DFT results

[DFT (r2SCAN)] Sc6CN2 (C2/m), neutral N vacancy, N-rich: E_form = 4.95 eV
[DFT (r2SCAN)] Ca2V2O7 (P-1), neutral oxygen vacancy defect, under O-rich conditions, 2i site with fractional coordinates 0.04, 0.9, 0.63: E_form = 4.04 eV
[DFT (r2SCAN)] MgCdO2 (R-3m), neutral cadmium vacancy defect, μ_Cd at the Cd-rich limit: E_form = 4.60 eV
[r2SCAN+rVV10] Cs4SnO4 (P21/c), neutral Cs vacancy, site 4e at 0.42 0.18 0.79, Cs-rich: E_form = 3.58 eV